GGA-PBEsol gives orthorhombic In4NiCoY2 (Amm2, #38) a calculated band gap of 0.0 eV.
revTPSS gives pyrochlore V2Lu2O7 (at 6 GPa) a calculated band gap of 0.0 eV.
r²SCAN predicts that rhombohedral AlIn3PAs3 (R3m, #160) (uniaxial strain ∥ [1-100]: +3%, transverse dimensions constant) has a lowest Γ-point phonon frequency excluding acoustic modes (imaginary reported as negative) of 39.35 1/cm.
HSE gives orthorhombic Zn3Pt3Zr2Hf (Amm2, #38) an atomic volume of 17 Å³ per atom.
GGA-PBEsol predicts that rhombohedral Pb4Mg3S7 (R-3m, #166) (uniaxial strain ∥ [0001]: +2.25%, transverse dimensions constant) has a density of states within about 0.4 eV of the Fermi energy of 0.051 states/eV per atom, an energy difference ΔE with respect to the unstrained lattice of 3.903 meV/atom and a uniaxial stress σ (positive in tension) of 2.489 GPa.
GGA-PBEsol predicts that orthorhombic Mg2Cd2S3Se (Pmm2, #25) (at 2 GPa) has a calculated band gap of 1.8 eV.
MACE-MPA-0 (machine-learned potential) predicts that orthorhombic AlIn3Sb3As (Pmm2, #25) has a modulus of rigidity (Hill average) of 19.16 GPa, an isotropic Young's modulus in the Voigt–Reuss–Hill (VRH) scheme of 50.20 GPa, a maximum zone-centre vibrational frequency of the computational cell of 288.6 1/cm, a formation energy referenced to the Pmm2 phases of In3AlAs4 and In3AlSb4 of 15.95 meV/atom, a VRH Poisson's ratio of 0.310 and an empirically estimated Vickers hardness of 2.894 GPa.
r²SCAN predicts that monoclinic Pb2Sr2Ge2Sb3As (Cm, #8) has a mean Ge–neighbor distance (6 nearest neighbors) of 3.095 Å and a mean Pb–neighbor distance (6 nearest neighbors) of 3.204 Å.
mBEEF gives L12 CuAu3 (+2% biaxial (110) strain at constant perpendicular cell length) (remark: doubtful: the k-mesh, or the interpolation on it, may be too coarse) a density of states within about 0.2 eV of the Fermi energy of 0.319 states/eV per atom and an average band velocity magnitude at EF of 8.542 10⁵ m/s.
r²SCAN gives tetragonal SnNi2Au2Sb (I4mm, #107) a calculated band gap of 0.0 eV.
SevenNet-0+D3(BJ) (machine-learned potential) gives trigonal Sn3GeS2Se6 (P3m1, #156) (uniaxial strain ε = +2.4% along [1-100]) an energy difference ΔE with respect to the unstrained lattice of 2.877 meV/atom and a uniaxial stress σ (positive in tension) of 1.589 GPa.
PET-MAD-S 1.6 (machine-learned potential) predicts that Ta3ZrC4 (P-6m2) has a modulus of rigidity (Hill average) of 137.0 GPa, an isotropic Young's modulus in the Voigt–Reuss–Hill (VRH) scheme of 344.6 GPa, a second-order elastic constant C11 of 444.0 GPa, a second-order elastic constant C12 of 167.7 GPa, a second-order elastic constant C13 of 125.8 GPa and a second-order elastic constant C33 of 415.3 GPa.
evGW@r2SCAN predicts that triclinic NBrCl (P-1, #2) (biaxial ε∥ = +1.6%, (100) plane) has a calculated direct gap Eg,dir of 5.529 eV.
GGA-PBEsol gives rhombohedral PbRh5 (R32, #155) a lowest Γ-point phonon frequency excluding acoustic modes (imaginary reported as negative) of 50.98 1/cm.
r2SCAN+D3(BJ) gives trigonal TiZrHfSe6 (P3m1, #156) (lattice parameters set to HfZrTiS6 values) (remark: without LO-TO splitting) a maximum zone-center phonon frequency (no LO-TO splitting) of 315 1/cm.
GGA-PBEsol predicts that BaSrAg2Ge6 (Amm2) has a formation energy from the elements of -0.4 eV atom⁻¹.